DFT results

Crystal & System & Method & Remark & Activation barrier (from the adsorbed state) [eV] & Transition-state energy (relative to the separated reactants) [eV] & Overall barrier (largest rise from any state to a later one) [eV] \\
\hline
anatase TiO2(001) fluorinated with 4.7 terminal F nm⁻² & etch step *TiF + HF(g) → *TiF-F + H (on 1 O) (HF splitting its H-F bond), 1.28 nm² supercell & HSE06-D3(BJ)//r²SCAN+rVV10 & not checked against measurements; a higher saddle may lie on the way; the saddle covers only a later part of the step & 0.29 & -0.06 & 0.29 \\